First-principles data

Compound, System, Theory, Remark, Average initial-state hafnium 4f core-level binding energy shift with respect to the mean line position within the amorphous HfO2 [eV], "Minimum Hf 4f binding energy shift without final-state screening, measured from the average line inside the amorphous HfO2 [eV]", "Maximum Hf 4f binding-energy shift in the initial-state approximation, referenced to the mean in the amorphous HfO2 interior [eV]"
HfO2/SiO2 on Si0.75Ge0.25(001) strained to Si, model's 12 Hf atoms bonded to seven O in the amorphous HfO2 in a stack, PBEsol on HSE06 geometries, atoms' shifts narrowly missed their lab check; one small model of the interface; the alloy is an ordered stand-in; the frozen core made Hf's shifts 21% too large in test molecules, -0.02, -0.32, 0.38